{"formula": "La2Pd3GeSi4", "sg": "P-4m2, no. 115", "xc": "r2SCAN meta-GGA", "interband ε2 (0.5 eV)": 66, "interband ε2 (0.75 eV)": 42, "interband ε2 (1 eV)": 27, "interband ε2 (1.25 eV)": 25, "interband ε2 (1.5 eV)": 22, "interband ε2 (2 eV)": 18}
{"formula": "C5H5ClN2", "sg": "P21/c, no. 14", "xc": "r²SCAN+rVV10", "electron mass (along b) [m_e]": 2.7, "electron mass (at 9° from [101]) [m_e]": 12, "electron mass (at 25° from [10−1]) [m_e]": 20}
{"formula": "Pd2IrTe6", "sg": "C2/m, no. 12", "xc": "r²SCAN+rVV10", "colour CIELAB (L*)": 76, "colour CIELAB (a*)": 1, "colour CIELAB (b*)": 3, "colour CIELAB (C*)": 3}
{"formula": "AgZn2WO6", "sg": "C2/m, no. 12", "xc": "r2SCAN meta-GGA", "electrons per atom (filled shells, O 2p)": 5.0, "band centre from the valence band top (filled shells, O 2p) [eV]": -3.46}
{"formula": "Hg2PdNpO6", "sg": "C2/m, no. 12", "xc": "r²SCAN+U", "energy above hull [meV/atom]": 61, "density [g/cm³]": 10.04}
{"formula": "Rb3NaMn2Br9", "sg": "P-3m1, no. 164", "xc": "r²SCAN+U+rVV10", "nearest neighbours (Mn–Br) [Å]": 2.55, "nearest neighbours (Na–Br) [Å]": 2.79, "nearest neighbours (Rb–Br) [Å]": 3.72}
{"formula": "Li3PdGa3O8", "sg": "R-3m", "xc": "r2SCAN meta-GGA", "mean Bader basin volume (Li) [Å³]": 3.1, "mean Bader basin volume (Pd) [Å³]": 10.4, "mean Bader basin volume (Ga) [Å³]": 7.0, "mean Bader basin volume (O) [Å³]": 12.9}
{"formula": "MnSbO4", "sg": "Cm, no. 8", "xc": "r²SCAN+U", "magnetic moment [μB per atom]": 0.7}
{"formula": "La4PdPt", "sg": "P4/mcc, no. 124", "xc": "r2SCAN meta-GGA", "elastic constant (C11) [GPa]": 78.7, "elastic constant (C12) [GPa]": 55.2, "elastic constant (C13) [GPa]": 36.6, "elastic constant (C33) [GPa]": 59.6, "elastic constant (C44) [GPa]": 8.8, "elastic constant (C66) [GPa]": 13.3}
{"formula": "Ti2Pd9Sn", "sg": "P4/mmm, no. 123", "xc": "r2SCAN meta-GGA", "bulk modulus [GPa]": 186}
{"formula": "Sr4AuIn", "sg": "Pnma", "xc": "r2SCAN meta-GGA", "computed band gap with spin-orbit coupling [eV]": 0.00}
{"formula": "C7H10AgN3O3", "sg": "P-1, no. 2", "xc": "r²SCAN+rVV10", "electrons per atom (filled shells, Ag 4d)": 9.8, "band centre from the valence band top (filled shells, Ag 4d) [eV]": -2.36, "electrons per atom (filled shells, C 2p)": 2.8, "band centre from the valence band top (filled shells, C 2p) [eV]": -5.69, "electrons per atom (filled shells, O 2p)": 4.5, "band centre from the valence band top (filled shells, O 2p) [eV]": -3.91}